an isolated pair of neutral Br and Hg atoms, lowest electronic state found, positive if the Hg end is positive by scalar-relativistic r2SCAN -> dipole moment (0.8 Å apart) -2.01 D, dipole moment (0.9 Å apart) -1.58 D, dipole moment (1 Å apart) -1.44 D, dipole moment (1.1 Å apart) -1.25 D, dipole moment (1.2 Å apart) -1.06 D, dipole moment (1.3 Å apart) -0.89 D